DFT results

Q: What does r²SCAN+rVV10 with HSE06 band edges give for WSSe monolayer (S side down) supported on TiN(110) (remark: this method failed a lab check: a barrier's change between two contacts, against spectra)?
A: The Φ_Bn is 0.277 eV and the Φ_Bp is 1.65 eV.